DFT (r2SCAN) gives Al2 Se1 Te3 Zn1 [P1, no. 1] (-0.75% axial strain in the [001] direction) (remark: without LO-TO splitting) an ω$_{max}$(Γ) of 348 1/cm.
SOGGA predicts that Ag1 F2 Na1 [P2$_{1}$/m, no. 11] (remark: doubtful) has a hole effective mass (harmonic mean over directions) of 2.770 m_e.
PBEsol+DMFT gives Fe2 Si2 Zr1 [I4/mmm, no. 139] a largest local d moment surviving at long times in the paramagnet of 0.284 Bohr magnetons, a max. d-shell μ$_{inst}$ of 1.669 Bohr magnetons and a mass enhancement m*/m of 1.359.
DFT-PBEsol gives Bi2 Cu1 O6 Ru1 [R3, no. 146] (remark: not the ground state; doubtful: the cell's symmetry or starting geometry may have kept it from a lower structure) a magnetization M of 0.1 μB/atom.
HISS+SOC gives body-centered tetragonal zinc oxide a calculated VBM–CBM gap of 3.4 eV. Experiment gives ZnO (phase not stated) a band gap of 3.35 eV (bulk, listed as optical band gap).
hybrid DFT (HSE06) predicts that Au3 Ni1 [P4/mmm, no. 123] has a formation energy per atom of 0.1 eV atom⁻¹.
revPBE0+SOC gives Cs1 K1 Na2 Te2 [P$\bar{3}$m1, no. 164] a calculated VBM–CBM gap of 3.5 eV.
r2SCAN+rVV10 predicts that Ag1 Al1 Co2 [P3m1, no. 156] (+2% axial strain in the [1$\bar{1}$00] direction) has a density of states within about 0.2 eV of the Fermi energy of 0.444 states/eV per atom, a ⟨v$_{F}$⟩ of 4.189 10⁵ m/s, a spin polarization near the Fermi level of -37.70 % and a maximum local spin moment of 2.093 Bohr magnetons.
LDA (VWN) predicts that Mo1 Pt1 Se4 [P$\bar{6}$m2, no. 187] has a density of states within about 0.2 eV of the Fermi energy of 0.548 states/eV per atom.
hybrid DFT (HSE06) predicts that ordered Cd$_{0.25}$Zn$_{0.75}$Se [R3m, no. 160] (+2.4% biaxial strain parallel to (11$\bar{2}$0)) has a minimum optical phonon frequency ω$_{min}$ at the Γ point (imaginary modes negative) of 36.95 1/cm.
DFT (LDA) predicts that SbH (antimony monohydride) [Ama2, no. 40] has a volume per atom of 19 Å³ per atom.
hybrid DFT (HSE06) predicts that Cu2ZnCdV2O8 [C2/m] has a calculated VBM–CBM gap of 2.3 eV.
PET-MAD-S 1.6 (machine-learned potential) gives Pd1 Si3 Ti4 [P4/mmm, no. 123] a K$_{0}$ of 149 GPa.
DFT-PBEsol gives Ge1 Pd1 Ti1 [P$\bar{6}$2m, no. 189] a formation energy per atom of -0.8 eV atom⁻¹.
DFT-PBEsol gives Al3 Cu1 Ir2 Y3 [P$\bar{6}$2m, no. 189] an intrinsic resistivity at 300 K of 37 μΩ-cm.
MACE-MPA-0 (machine-learned potential) predicts that H2 La2 S1 Se1 Te2 [Pm, no. 6] has a volume per atom of 28 Å³ per atom.
DFT-PBEsol predicts that Y5SbBi4 [Immm] has a formation energy per atom of -1.0 eV atom⁻¹.
PET-OMat-S+D3(BJ) (machine-learned potential) predicts that Cd7 S2 Se2 Te3 [R3m, no. 160] has a minimum optical phonon frequency ω$_{min}$ at the Γ point (imaginary modes negative) of 14.47 1/cm.
DFT (r2SCAN) gives La4 O12 Ti3 [R$\bar{3}$, no. 148] (ε$_{biax}$ = +2.4% in the (11$\bar{2}$0) plane, all other strains zero) (remark: without LO-TO splitting) an ω$_{max}$(Γ) of 715 1/cm.
r2SCAN+rVV10 gives Nb$_{2}$O$_{5}$ (niobium pentoxide) [C2/m, no. 12] (+0.8% axial strain in the [100] direction) (remark: doubtful: it relaxed to a cell whose proportions differ from the given one's by over 8%) a calculated E$_{g}$^dir of 3.025 eV. As measured, unstrained Nb2O5 (orthorhombic, Pbam) has a band gap of 3.5 eV.
SCAN+rVV10 predicts that 3R-tungsten disulfide [R3m, no. 160] (uniaxial strain ∥ [1$\bar{1}$00]: +2.4%, transverse dimensions constant) has a calculated E$_{g}$^dir of 1.754 eV. Measurements on unstrained WS2 (3R, R3m) find a smallest direct gap of 2.06 eV (77 K, A exciton transition energy, exciton binding not added).
DFT (LDA) predicts that YCr2Ga2C [P4/mmm] has a volume per atom of 14 Å³ per atom.
PET-OMat-S (machine-learned potential) predicts that Bi1 Mn2 [P4/nmm, no. 129] (remark: not the ground state) has a formation energy per atom of 0.3 eV atom⁻¹.
HSE06+D3(BJ) gives Bi3 In1 S6 [R3m, no. 160] a formation energy per atom of -0.6 eV atom⁻¹.
DFT-PBEsol predicts that Ge2 Mg3 Pt1 Zn3 [P$\bar{6}$2m, no. 189] has a volume per atom of 17 Å³ per atom.
DFT (r2SCAN) predicts that Ba2N2F [C2/c] has a volume per atom of 20 Å³ per atom.
r2SCAN+D3(BJ) predicts that Hf1 S5 Te1 Ti1 Zr1 [P1, no. 1] has a formation energy per atom of -1.6 eV atom⁻¹.
r2SCAN+rVV10 predicts that Al6 Au1 Zn2 [P$\bar{6}$2m, no. 189] (at the lattice parameters of NiZn$_{2}$Al$_{6}$) has a density of states within about 0.2 eV of the Fermi energy of 0.236 states/eV per atom.
DFT (r2SCAN) gives Sc3Pd2Pt [P4/mmm] a c-axis resistivity scaling figure of merit (ρ$_{0λ}$) of 8.504 10⁻¹⁶ Ω m².
DFT (r2SCAN) predicts that Ni1 O2 Pd1 [R$\bar{3}$m, no. 166] (-1% biaxial strain parallel to (0001)) has a lattice parameter a of 2.830 angstrom, a lattice constant c of 18.01 angstrom, a calculated density of 7.863 g/cc, an avg. NN distance r$_{NN}$ of 1.936 angstrom, a minimum distance from Ni to its nearest neighbors of 1.913 angstrom and a longest Ni bond length in the first coordination shell of 1.913 angstrom.
DFT (LDA) predicts that Ba4SiGeO8 [Pmn21] (remark: doubtful: it includes the strain energy of another functional's geometry) has a formation energy per atom of -3.1 eV atom⁻¹.
MACE-MPA-0 (machine-learned potential) predicts that Hg2ZnSSe2 [Imm2] (on the lattice of Cd2ZnSSe2) (remark: without LO-TO splitting) has an ω$_{max}$(Γ) of 242 1/cm.